Calculated properties

Calculations on a Sr$_2$PdAg(110) slab [Fm$\bar{3}$m] (13.2 Å film) with r²SCAN yield a nearest-neighbor distance averaged over all atoms of 3.143 Å, a separation of the film's two opposite outermost atomic planes of 11.05 Å and a min. internuclear distance of 3.010 Å.
With HSE06, we obtain for a monoclinic wolframite-type CuWO$_4$(010) slab [P2/c] (16.6 Å film) (remark: not the ground state) a nearest-neighbor distance averaged over all atoms of 1.843 Å, a separation of the film's two opposite outermost atomic planes of 15.69 Å and a min. internuclear distance of 1.730 Å.
Calculations on a Sc$_2$Cu$_2$Zn$_3$(100) slab [C2/m] (12.5 Å film) with r²SCAN yield a nearest-neighbor distance averaged over all atoms of 2.512 Å, a separation of the film's two opposite outermost atomic planes of 10.56 Å and a min. internuclear distance of 2.454 Å.
Calculations on a ScAuAg(100) slab [P4/nmm] (8.8 Å film) with r²SCAN yield a nearest-neighbor distance averaged over all atoms of 2.780 Å, a separation of the film's two opposite outermost atomic planes of 7.080 Å and a min. internuclear distance of 2.727 Å.